Computed values

Task: estimate the PET-OMat-S (machine-learned potential) result for InScNP (P3m1).
Answer: enthalpy of formation -0.67 eV/atom

Q: What does PET-OMat-S (machine-learned potential) give for VWP2Cl2 (P-6m2, No. 187) (remark: doubtful: it includes the strain energy of another functional's geometry)?
A: The enthalpy of formation is -0.04 eV/atom.

Q: What does SevenNet-0 (machine-learned potential) give for HgAgO (F-43m, No. 216) (remark: without LO-TO splitting)?
A: The highest-frequency Γ mode without LO–TO splitting is 96 cm⁻¹.

Q: What does GW (G₀W₀@LDA) give for 2H-SiGe?
A: The calculated minimum direct band gap is 0.851 eV.

Q: What does DFT (LDA) give for Te (Pm-3m, No. 221)?
A: The electronic DOS in a window of about ±0.4 eV centered on the Fermi energy is 0.542 states/eV per atom and the energy relative to the P3121 phase is 13.35 meV atom⁻¹.

Task: estimate the SevenNet-0 (machine-learned potential) result for In3Cu5O4 (Cm, No. 8) (biaxial ε∥ = -1%, (010) plane).
Answer: E_strained − E_unstrained 0.466 meV atom⁻¹ and average in-plane stress (tensile positive) -0.447 GPa

Task: estimate the DFT-PBE result for Hf2ZrNb2N5 (R-3m, No. 166) (biaxial ε∥ = -1%, (0001) plane).
Answer: electronic DOS in a window of about ±0.2 eV centered on the Fermi energy 0.353 states/eV per atom and average in-plane stress (tensile positive) -4.785 GPa

Q: What does PET-OMat-S (machine-learned potential) give for grattarolaite (Fe3PO7) (biaxial ε∥ = -0.75%, (0001) plane) (remark: not the ground state)?
A: The lowest q = 0 optical phonon frequency ν_opt (minus sign if imaginary) is 21.64 cm⁻¹.

Task: estimate the MACE-MPA-0 (machine-learned potential) result for ZrSi3C4 (P3m1, No. 156).
Answer: enthalpy of formation -0.05 eV/atom

Task: estimate the GW (G₀W₀@LDA) result for wurtzite AlAs (P63mc, No. 186).
Answer: calculated minimum direct band gap 2.121 eV
In experiments on AlAs (F-43m), the smallest direct gap is 3.02 eV (298 K, at zone centre).

Q: What does DFT-PBE give for WCu (P4/nmm, No. 129) (using the TiCu cell parameters)?
A: The calculated E_gap is 0.00 eV.

Task: estimate the DFT (LDA) result for Sr2HfSnO6 (P4/mcc, No. 124) (remark: doubtful: it includes the strain energy of another functional's geometry).
Answer: energy relative to the I4/m ordering 5.582 meV atom⁻¹